HSE06 with spin–orbit coupling gives mobile holes (h⁺) in CaCu2O4 (I41/a) (remark: The holes are so heavy that they may hop rather than move in bands, which the calculation assumes) a Seebeck coefficient α for a doping density of 1e+18/cm³ at 900 K of 890 μV/K, a Seebeck coefficient α for a doping density of 1e+19/cm³ at 900 K of 691 μV/K, a Seebeck coefficient α for a doping density of 1e+20/cm³ at 900 K of 493 μV/K and a Seebeck coefficient α for a doping density of 1e+21/cm³ at 900 K of 294 μV/K. DFT-r2SCAN gives Ca3IrNaO6 (R-3c) a main component Vzz of the EFG tensor at Ir of 24.6 ×10²¹ V/m², a quadrupole asymmetry parameter for iridium of 0.24, a magnitude of e²qQ/h at the Ir site of 486 MHz and a highest ν_NQR(Ir) of 246 MHz. DFT-r2SCAN gives BNaO8S2 (P2/c) (evaluated at temperature T = 300 K) a κ-weighted median phonon lifetime for transport along the most conductive direction of 1.1 ps. DFT-HSE06 gives a Cr dopant on a Zr site (Cr_Zr) in amorphous O0.6667Zr0.3333 (remark: this method failed its lab check; a learned potential made the glass; the carrier often lies away from the defect) a σ of ε(+2/0) − E_VBM over sites of 0.22 eV.